Simulation summary

With HSEsol, we obtain for the (110) facet of ScTi₄Ir₅ [P4/mmm] (t_film = 8.3 Å) (remark: doubtful: it includes the strain energy of another functional's geometry) a surface energy of 2.6 J/m².